r²SCAN predicts that SrMg₄Pd (Pmma) has a mean Bader basin volume (Sr) of 23.4 Å³, a mean Bader basin volume (Mg) of 17.7 Å³ and a mean Bader basin volume (Pd) of 55.7 Å³.
r²SCAN gives tetragonal In₂S₃ a mean Bader basin volume (In) of 16.4 Å³ and a mean Bader basin volume (S) of 29.2 Å³.
r²SCAN predicts that RhPt₅Zn₆ (P2/m) has a mean Bader basin volume (Rh) of 16.1 Å³, a mean Bader basin volume (Pt) of 18.3 Å³ and a mean Bader basin volume (Zn) of 10.1 Å³.
r²SCAN+rVV10 gives MoNCl3 (P-1) a mean Bader basin volume (Mo) of 11.1 Å³, a mean Bader basin volume (N) of 15.0 Å³ and a mean Bader basin volume (Cl) of 30.5 Å³.